Simulation summary

formula & system & method & remark & stable charge with the Fermi level at the VBM of SnO [e] & stable charge with the Fermi level at the CBM of SnO [e] \\
\hline
O vacancy with added 2 H near the interface of amorphous Al2O3 on SnO(001) & 2.7 Å from interface 1 on the SnO side & HISS & one site in one model; shallow levels aren't counted; the passivant doesn't stay bonded at the defect; includes a wider rearrangement of the stack & 3 & 2 \\